r2SCAN+rVV10 gives Ba₈RhP₃Cl₄ (space group R3̄m) a mean net atomic charge of Ba from Bader analysis of 1.34 e, a mean net atomic charge of Rh from Bader analysis of -1.59 e, a mean net atomic charge of P from Bader analysis of -1.86 e and a mean net atomic charge of Cl from Bader analysis of -0.88 e.
DFT-r2SCAN predicts that La₂MgRh₄As₃ (space group P4̄m2) has a mean net atomic charge of La from Bader analysis of 1.56 e, a mean net atomic charge of Mg from Bader analysis of 1.55 e, a mean net atomic charge of Rh from Bader analysis of -0.78 e and a mean net atomic charge of As from Bader analysis of -0.52 e.